When Hf4CP4 (#139) is calculated with PET-OMat-S (machine-learned potential), the energy of formation is -0.56 eV/atom. We ran PBEsol on CsPbBr2I (#38) and found that its volume is 43.1 Å³/atom. We ran rigid-ion Morse (force field) on ordered Sn0.5Ge0.25Si0.25O2 (#10) ((001)-plane biaxial strain: -3%) and found that its volume is 10.0 Å³/atom. We ran Tersoff (force field) on SiO2 (P6322) (+2.4% biaxial strain in the (0001) plane) and found that its energy relative to the unstrained cell is 7.272 meV/atom and its mean in-plane stress, positive in tension is 3.007 GPa.